α-Al2O3 (space group R-3c), Hf on Al's site next to Y on Al's site, charge 0, spin 1/2, about C3 symmetry, nucleus: O with 3 Al at 1.84 to 1.98 Å and 1 Hf at 2.04 Å, 2.04 Å from the atom with the most spin, mean of 3 alike
functional: HSE
isotropic ¹⁷O hyperfine coupling a: 0.83 MHz
axial ¹⁷O hyperfine coupling b (A∥ = a + 2b): -2.54 MHz
net spin on the atom (in its Voronoi cell): 0.031 electrons
net p spin on the atom (in its PAW sphere): 0.005 electrons

HfO2 (space group Pca21), Ta on Hf's site next to Y on Hf's site, charge +1, spin 1/2, about C1 symmetry, nucleus: O with 2 Hf at 2.11 to 2.15 Å, 1 Y at 2.37 Å and 1 O at 2.38 Å, with the most spin
functional: HSE
remark: the electron may be partly the host's own
isotropic ¹⁷O hyperfine coupling a: -50.0 MHz
axial ¹⁷O hyperfine coupling b (A∥ = a + 2b): -103 MHz
quadrupole coupling eQVzz/h of ¹⁷O: -11.4 MHz
field-gradient asymmetry η: 0.14
net spin on the atom (in its Voronoi cell): 0.667 electrons
net s spin on the atom (in its PAW sphere): 0.011 electrons